Crystal, Symmetry, Functional, Result
Ca2Rh5Sn4, Fmmm, r2SCAN meta-GGA, dNN(Rh–Sn) 2.57 Å; dNN(Ca–Sn) 3.38 Å
Pd6AuZn, C2/m, r2SCAN meta-GGA, dNN(Pd–Zn) 2.69 Å; shortest Pd–Pd distance 2.70 Å; dNN(Pd–Au) 2.80 Å
C18H17ClFNOS, P2_1, r2SCAN+rVV10, dNN(H–N) 1.01 Å; dNN(C–H) 1.08 Å; dNN(C–O) 1.22 Å; dNN(C–F) 1.34 Å; shortest C–C distance 1.38 Å; dNN(C–N) 1.39 Å
Ti4C2AsTe, P-6m2, r2SCAN meta-GGA, dNN(Ti–C) 2.18 Å; dNN(Ti–As) 2.61 Å; dNN(Ti–Te) 2.81 Å
La2AgZn6, Fm-3m, r2SCAN meta-GGA, dNN(Ag–Zn) 2.63 Å; dNN(La–Zn) 3.22 Å
spinel zinc cobaltite, -, r2SCAN+U, dNN(Co–O) 1.91 Å; dNN(Zn–O) 1.94 Å
indium antimonate (InSbO4), P2_1/c, r2SCAN meta-GGA, dNN(Sb–O) 1.95 Å; dNN(In–O) 2.09 Å
LaYPdCu, F-43m, r2SCAN meta-GGA, dNN(La–Cu) 3.10 Å; dNN(La–Pd) 3.10 Å; dNN(Y–Pd) 3.10 Å